Computed values

| Crystal | Space group | Functional | Energy of formation [eV per atom] |
|---|---|---|---|
| KClF2 | R-3m, No. 166 | r2SCAN+D3(BJ)-ATM | -1.8 |
| RbGaPH | P3m1, No. 156 | r2SCAN+D3(BJ) | -0.5 |